Simulation summary

r²SCAN+rVV10 with HSE06 band edges predicts that a film of Sn(110) on Si3Ge(210) [diamond structure (310)] (remark: this method failed a lab check: a barrier's change between two metals on one substrate) has an electron barrier height of 0.52 eV and a hole barrier height of 0.31 eV.